First-principles data

r2SCAN meta-GGA predicts that HfCo₃P₂ in No. 12 has a nearest neighbours (Co–P) of 2.11 Å, a nearest neighbours (Hf–P) of 2.70 Å and a nearest neighbours (Hf–Co) of 2.73 Å.
r2SCAN+rVV10 predicts that UAsTe in No. 129 has a states at the Fermi level of 0.77 per eV per atom.
r2SCAN+U predicts that ludwigite-type Ni₂AlO₂(BO₃) has a mean Bader charge (Ni) of 1.34 e, a mean Bader charge (Al) of 2.59 e, a mean Bader charge (B) of 2.41 e and a mean Bader charge (O) of -1.54 e.
r2SCAN+rVV10 predicts that MnCr₂VTe₆ in No. 146 has an electrons per atom (filled shells, Mn 3d) of 5.4, a band centre from the Fermi level (filled shells, Mn 3d) of -3.66 eV, an electrons per atom (filled shells, Cr 3d) of 4.9, a band centre from the Fermi level (filled shells, Cr 3d) of -2.32 eV, an electrons per atom (filled shells, V 3d) of 3.8 and a band centre from the Fermi level (filled shells, V 3d) of -1.46 eV.
HSE06 hybrid DFT gives LiTl₂ScCl₆ in No. 225 a calculated least direct gap of 5.27 eV, a calculated band gap with spin-orbit coupling of 4.97 eV and a calculated least direct gap with spin-orbit coupling of 5.01 eV.
r2SCAN+rVV10 predicts that KNbOBr2Cl2 in C2 has a quadrupole coupling size (Cl) of 16.1 MHz and a highest NQR line (Cl) of 8.31 MHz.
r2SCAN meta-GGA predicts that LaRhSi in No. 198 has a states at the Fermi level of 0.31 per eV per atom.
r2SCAN+U predicts that TlFePaO₅ in No. 2 has an energy of formation of -2.32 eV/atom.
r2SCAN meta-GGA predicts that Zr₃NiRhAuAl₃ in No. 174 has a states at the Fermi level of 0.26 per eV per atom.
r2SCAN meta-GGA predicts that BaMgO₂ in No. 129 has an electron density of states mass of 0.56 m_e, an effective density of conduction states at 300 K of 1.1e+19 per cm³, a distance to the next conduction band of 1.65 eV, a hole mass of 1.5 m_e, a hole density of states mass of 14 m_e and an effective density of valence states at 300 K of 1.2e+21 per cm³.
r2SCAN+rVV10 predicts that Ba₈RhCu₂ in No. 12 has a mean Bader charge (Ba) of 0.55 e, a mean Bader charge (Rh) of -1.91 e and a mean Bader charge (Cu) of -1.26 e.
r2SCAN+rVV10 predicts that Ag₂HgI₄ in No. 111 has an electron density of states mass of 0.30 m_e, an effective density of conduction states at 300 K of 4e+18 per cm³, a distance to the next conduction band of 1.93 eV, a hole mass of 1.1 m_e, a hole density of states mass of 2.9 m_e and an effective density of valence states at 300 K of 1.2e+20 per cm³.
r2SCAN meta-GGA gives Ni₈Pt₂Zn in No. 12 a volume of 11.7 Å³/atom.
r2SCAN+U predicts that CsFe(HPO₄)F₂ in No. 20 has a field gradient Vzz (P) of 1.76 ×10²¹ V/m² and a field gradient's asymmetry (P) of 0.32.
r2SCAN meta-GGA predicts that Ba2MgAu7 in P-4m2 has a resistivity times mean free path along worst axis of 18.7 ×10⁻¹⁶ Ω m².
r2SCAN meta-GGA gives Zr₁₂CuAl₃ in No. 123 a mean interband ε2 from 800 to 2500 nm of 52.